Simulation summary

## NbSSe in #186, freestanding sheet, 1-layer
PBE+rVV10L results
density of states at the Fermi level: 0.963 states/eV per atom

## Co₂NiSi₆ in #139, (100) surface, 7.5 Å thick film
PBE results
density of states at the Fermi level: 0.559 states/eV per atom

## CoB in #62, (001) surface, 5.8 Å thick film
PBE results
density of states at the Fermi level: 0.857 states/eV per atom

## PdAg2 in Immm
PBE results
density of states at the Fermi level: 0.302 states/eV per atom
mean Fermi speed: 9.956 10⁵ m/s

## GeSe₂, (110) thin film, ca. 7 Å thick, outermost selenium exchanged for sulfur
RPBE+D3 results
density of states at the Fermi level: 0.347 states/eV per atom

## bcc In, (111) surface, 5.5 Å thick film
LDA results
remark: doubtful
density of states at the Fermi level: 0.559 states/eV per atom

## 1T-PtSe₂ in #164, freestanding sheet, number of layers: 3
PBE+D3(BJ) results
density of states at the Fermi level: 0.158 states/eV per atom

## delta′-Ti₂N
PBE results
density of states at the Fermi level: 0.414 states/eV per atom

## YAl2Si2 in P-3m1, (11-20) surface, 10.4 Å film
r2SCAN+SOC results
density of states at the Fermi level: 0.282 states/eV per atom

## FeB-type TiSi in Pnma
WC results
density of states at the Fermi level: 0.257 states/eV per atom

## HfSeTe in #156, freestanding sheet, number of layers: 5
SCAN results
density of states at the Fermi level: 0.158 states/eV per atom

## W, (111) surface, 10.1 Å thick film
RPBE results
density of states at the Fermi level: 0.654 states/eV per atom

## TaS₂ in #166, freestanding sheet, number of layers: 5
optB88-vdW results
density of states at the Fermi level: 0.496 states/eV per atom

## TaSe₂ in #194, freestanding sheet, number of layers: 5
PBE+D3(BJ) results
density of states at the Fermi level: 0.914 states/eV per atom

## ZrTi₂N₃ in #71, (001) surface, 9.3 Å thick film
PBE results
density of states at the Fermi level: 0.348 states/eV per atom

## CaHfSi2 in Amm2
revPBE results
density of states at the Fermi level: 0.415 states/eV per atom
mean Fermi speed: 4.738 10⁵ m/s

## CdSiS₃ in #156, freestanding sheet, 1-layer
PBEsol+D3+SOC results
density of states at the Fermi level: 0.322 states/eV per atom

## NbSnSeS3 in Pm, sheet, 1 layer
rVV10 results
density of states at the Fermi level: 0.447 states/eV per atom

## SnSiGe₂ in #156
PBEsol results
density of states at the Fermi level: 0.055 states/eV per atom

## Si2CGe in R3m, (11-20) surface, 6.9 Å film
PBEsol results
density of states at the Fermi level: 0.300 states/eV per atom

## TiAl₂, (001) thin film, ca. 12 Å thick, outermost aluminum exchanged for platinum
PBEsol results
density of states at the Fermi level: 0.670 states/eV per atom

## C11b MoSi₂, (110) surface, 6.8 Å thick film
vdW-DF-C09 results
density of states at the Fermi level: 0.570 states/eV per atom

## La₃PTe₂ in #139
r²SCAN results
density of states at the Fermi level: 0.361 states/eV per atom

## TaNbSb₂ in #44
PBE results
density of states at the Fermi level: 0.113 states/eV per atom